Crystal & Symmetry & System & Functional & Remark & Specific surface energy [J m⁻²] \\
\hline
CaF2-type FeSi2 & - & (111) surface, 9.3 Å film & RPBE & doubtful: it includes the strain energy of another functional's geometry & 1.24 \\
NbTaN & P4/nmm & (100) surface, 7.8 Å film & MACE-MPA-0 (machine-learned potential) & - & 2.08 \\